Calculated properties

Calculations on bulk diffusion of F in Ru with RPBE (remark: the same calculation in r2SCAN missed its lab check) yield an E_mig (interstitial F) of 0.44 eV.